Calculations on OF2 [Pnma] (at 6 GPa) with mTASK yield a theoretical E_g (direct) of 4.167 eV.
With r²SCANh, we obtain for IrSbTe [P213] (+2% biaxial strain in the (111) plane) a theoretical E_g (direct) of 1.637 eV.
Calculations on BaNiO3 [P63mc] (+2% biaxial strain in the (10-10) plane) with mTASK yield a theoretical E_g (direct) of 2.102 eV.
Calculations on ZrSnPtS6 [P3m1] with rev-vdW-DF2 yield a theoretical E_g (direct) of 1.159 eV.
Calculations on antimonselite (Sb2Se3) (+4.5% shear strain between [001] and [010]) with HSE06+D3 yield a theoretical E_g (direct) of 1.460 eV, a direction-averaged hole mass m_h (harmonic mean) of 0.643 m₀, an E_strained − E_unstrained of 4.073 meV atom⁻¹ and a shearing stress (τ) of 1.036 GPa. In experiments on unstrained Sb2Se3 (orthorhombic, Pnma), the smallest direct gap is 1.17 eV (298 K).
With r²SCAN50, we obtain for NOClF4 [I4cm] (at 2 GPa) a theoretical E_g (direct) of 7.764 eV.
With LDA, we obtain for TlHBr2 [I4/mcm] (+3% shear strain between [110] and [001]) a theoretical E_g (direct) of 2.414 eV.
Calculations on CaAgTeF [P4/nmm] (-1% uniaxial strain along [001]) with HSE06 yield a theoretical E_g (direct) of 2.184 eV, an E_strained − E_unstrained of 0.386 meV atom⁻¹ and a uniaxial stress (tension positive) of -0.502 GPa.
Calculations on Cs2WO3 [P-62c] with GW (G0W0 from r²SCAN) yield a theoretical E_g (direct) of 4.933 eV.
With HSE06+D3, we obtain for C8H6N2O2S4 [P-1] (at 0.5 GPa) a theoretical E_g (direct) of 1.967 eV.
Calculations on Bi2InSe4Cl [C2/m] with r²SCAN0 yield a theoretical E_g (direct) of 2.845 eV.
With r²SCAN+D3(BJ), we obtain for C2H2N2S2 [Pbca] a theoretical E_g (direct) of 3.051 eV.
With r2SCAN, we obtain for InSeO3F [P-1] a theoretical E_g (direct) of 4.308 eV.
With WC, we obtain for trirutile-type Li2TiF6 (at 6 GPa) a theoretical E_g (direct) of 4.612 eV.
With PBEsol0, we obtain for Pb7SnSe8 [Fm-3m] (+1% biaxial strain in the (001) plane) a theoretical E_g (direct) of 0.914 eV.
With SCAN, we obtain for ordered Hf0.75Zr0.25O2 [P-4m2] a theoretical E_g (direct) of 4.929 eV.